{"formula": "BaAl2As2", "sg": "P63/mmc", "xc": "LDA", "atomic volume [Å^3/atom]": 25}
{"formula": "intermetallic Nb₅In", "sg": "P4/mmm", "xc": "r²SCAN", "atomic volume [Å^3/atom]": 19}